r2SCAN+rVV10 gives Co diffusion along the coherent interface of Cu(111) with two sheets of h-BN (matched at 1:1 surface cells, rotated by 0°, BN strained by 0.7% and 0.7%) (remark: the same calculation in r2SCAN missed its lab check; an idealized interface) a Co_Cu–V_Cu pair migration barrier along [-101] of 0.82 eV, a Co_Cu–V_Cu pair migration barrier along [1-21] of 0.82 eV, a Co interstitial/interstitialcy migration energy, [-101] direction of 0.48 eV and a Co interstitial/interstitialcy migration energy, [1-21] direction of 0.48 eV.